Calculated properties

crystal; symmetry; functional; remark; hole mass (harmonic mean over directions) [m_e]
LiScI4; P2/m; optB88-vdW; doubtful; 0.932